{"compound": "a-In-Ga-O (cation ratio In:Ga = 1:1)", "system": "Ga atom (bonded to 4 O; 2.42 Å from the defect) at an O vacancy holding two H (charge +2; as one H on metal and a hydroxyl; the missing O was bonded to 1 In and 2 Ga; nearest metals Ga at 1.8 Å, Ga at 1.9 Å, In at 2.4 Å, Ga at 3.4 Å and In at 3.8 Å)", "method": "HSE06 on r²SCAN geometries", "remark": "such values missed their lab check; a learned potential made the glass", "quadrupole coupling C_Q of ⁷¹Ga [MHz]": -25.1}
{"compound": "a-InGaZnO (In:Ga:Zn = 5:1:6)", "system": "In atom (bonded to 5 O and 1 H; to 6 O without the defect; 2.25 Å from the defect) at an O vacancy holding one H (charge +1; as H on metal; the missing O was bonded to 4 In; nearest metals In at 1.9 Å, In at 2.3 Å, In at 2.3 Å, In at 2.4 Å and In at 3.8 Å)", "method": "r²SCAN", "remark": "such values missed their lab check, which had only other elements; a learned potential made the glass", "quadrupole coupling C_Q of ¹¹⁵In [MHz]": -351, "field-gradient asymmetry η": 0.88}
{"compound": "β-Si₃N₄(0001), surface coverage 6.0 NH₂ nm⁻² and 6.0 NH nm⁻²", "system": "reaction Hf-N-H* + Ti(NMe2)4 → Hf-N-Ti(NMe2)3* + HNMe2 (next cycle's ligand exchange; following N-H* + HfCl4 → N-HfCl3* + HCl and then N-HfCl3* + NH3 → N-HfCl2(NH2)* + HCl and then N-HfCl2(NH2)* + NH3 → N-HfCl(NH2)2* + HCl and then N-HfCl(NH2)2* + NH3 → N-Hf(NH2)3* + HCl; the grafted Hf is bonded to one N and two NH2 of the surface), 1.50 nm² cell", "method": "ωB97M-V//r²SCAN+rVV10", "remark": "r2SCAN+rVV10 missed its lab check on barriers", "activation barrier (from the adsorbed state) [eV]": 0.86, "transition-state energy (relative to the separated reactants) [eV]": 0.00, "reverse barrier (from the adsorbed products) [eV]": 0.94, "overall barrier (largest rise from any state to a later one, desorption included) [eV]": 0.86}
{"compound": "gaseous RuBr2(CO)4", "system": "name: dibromotetracarbonylruthenium", "method": "ωB97M-V//ωB97X-D3(BJ)", "ground-state spin multiplicity": 1}
{"compound": "SiO2 on the polar faces of GaN", "system": "Si atom (bonded to 3 O at 1.62 to 1.65 Å; 1.4 Å from the defect's centre; 4.0 Å into the amorphous SiO2 from the interface at the Ga face (0001) of GaN) at an O vacancy (charge 0; 3.6 Å into the amorphous SiO2 from the interface at the Ga face (0001) of GaN) in a stack", "method": "HSE", "remark": "one small model of the interface", "intrinsic-atomic-orbital (IAO) charge of Si (ground state) [e]": 1.38}
{"compound": "ZnO", "system": "pair made of a native Zn interstitial and a N-for-O substitution, charge +2, spin 1/2, about C1 symmetry, nucleus: Zn with 4 O at 1.92 to 2.26 Å, 1 N at 2.11 Å and 5 Zn at 2.48 to 2.65 Å, part of the defect, 2.11 Å from the atom with the most spin", "method": "r²SCAN on HSE06 geometries", "remark": "the sign means little, as η is near 1", "quadrupole coupling eQVzz/h of ⁶⁷Zn [MHz]": 16.2}
{"compound": "δ-WO₃", "method": "RPBE//rev-vdW-DF2", "remark": "not checked against measurements; has imaginary modes", "harmonic free energy of formation at 200 °C (from solid W and O2 gas at 1 bar) [eV/atom]": -1.671, "harmonic free energy of formation at 300 °C (from solid W and O2 gas at 1 bar) [eV/atom]": -1.605, "harmonic free energy of formation at 400 °C (from solid W and O2 gas at 1 bar) [eV/atom]": -1.540}
{"compound": "bare Ru(0001)", "system": "reaction [C11H19O2]* + Ru(tmm)(CO)3 → [C11H19O2]Ru(tmm)(CO)2* + CO (Ru(tmm)(CO)3 = tricarbonyl(trimethylenemethane)ruthenium) at a full inhibitor layer of 2,2,6,6-tetramethyl-3,5-heptanedione (enol) (bound by Hthd → C11H19O2* + ½ H2; 1.9 per nm²), 1.57 nm² cell", "method": "rev-vdW-DF2//r²SCAN+rVV10", "remark": "not checked against measurements; an unconfirmed saddle", "transition-state energy (relative to the separated reactants) [eV]": 1.58, "activation barrier (from the adsorbed state) [eV]": 2.04}
{"compound": "ZrSi (amorphous)", "system": "melt-quenched, atoms at rest", "method": "r²SCAN + Kubo-Greenwood on PBEsol geometries", "remark": "this method missed its lab check on glasses; a learned potential made the glass", "residual resistivity [μΩ cm]": 203}
{"compound": "4H-Ag", "system": "(11-20) top surface, current in that plane and perpendicular to [1-100], single crystal with fully diffuse surfaces", "method": "r²SCAN + a Boltzmann size-effect model", "thin-film resistivity at 295 K (5 nm thick) [μΩ cm]": 11.0, "thin-film resistivity at 295 K (10 nm thick) [μΩ cm]": 6.73, "thin-film resistivity at 295 K (20 nm thick) [μΩ cm]": 4.37}
{"compound": "Mo⁻ + F channel of DEA to gaseous MoF", "method": "B2GP-PLYP-D3(BJ)//ωB97X-D3(BJ)", "remark": "not checked against measurements", "thermochemical threshold energy at 0 K [eV]": 4.27}
{"compound": "amorphous HfO₂ with 6.7×10¹⁴ OH/cm²", "system": "reaction O-H* + Ru(EtCp)2 → O-Ru(EtCp)* + EtCpH (Ru(EtCp)2 = bis(ethylcyclopentadienyl)ruthenium), 1.19 nm² cell, gas at 10 Pa", "method": "transition-state theory on rev-vdW-DF2//r²SCAN+rVV10", "remark": "this method missed its lab check on sticking probabilities; crowded by its periodic images; one patch of a glass that a learned potential made", "log10 of the net rate per site in s⁻¹, ignoring competing reactions (150 °C)": -12.7, "log10 of the net rate per site in s⁻¹, ignoring competing reactions (250 °C)": -10.2, "log10 of the net rate per site in s⁻¹, ignoring competing reactions (350 °C)": -8.8, "log10 of the net rate per site in s⁻¹, ignoring competing reactions (450 °C)": -7.8}